Formula  System  Theory  Remark  Result
N on O's site near the interface of amorphous Al2O3 on amorphous InGaZnO4  0.4 Å into the amorphous Al2O3 from interface 2, at a site bonded to 2 Al + 2 In  TASK  one site in one model; a metastable level in HSE06; the glass itself may hold the carrier; includes a wider rearrangement of the stack; the same calculation in HSE06 missed its lab check  +2/+1 trap level above the valence band edge of amorphous InGaZnO4 0.48 eV
defect complex V_O + 2 F near the heterointerface of an amorphous HfO2 film on amorphous InGaZnO4  in the amorphous InGaZnO4, 2.0 Å away from interface 2  HISS  one site in one model; the defect moves or rebonds away from this site; involves a charge at which the stack's own anions bond to each other; the same calculation in HSE06 missed its lab check  +2/0 trap level above the valence band edge of amorphous InGaZnO4 2.32 eV
C_O near the a-SiO2/a-InGaZnO4 interface (model 2)  in the amorphous InGaZnO4, 6.6 Å away from interface 1  r²SCAN  one site in one model; one charge is only metastable; the glass itself may hold the carrier; includes a wider rearrangement of the stack; an unsure charge correction; the same calculation in HSE06 missed its lab check  +6/+4 trap level above the valence band edge of amorphous InGaZnO4 1.63 eV